First-principles data

Al2Ta6O11 (P-3m1, no. 164) / DFT-HSE06 / calculated lowest direct bandgap: 2.04 eV
ZnB2S4 (I-4, no. 82) / DFT-HSE06 / calculated lowest direct bandgap: 3.70 eV
Cs2MgGeTe4 (Fddd, no. 70) / DFT-HSE06 / calculated lowest direct bandgap: 1.66 eV / calculated band gap with SOC: 1.58 eV
FeAlN2 (P-4m2) / DFT-HSE06 / calculated lowest direct bandgap: 2.53 eV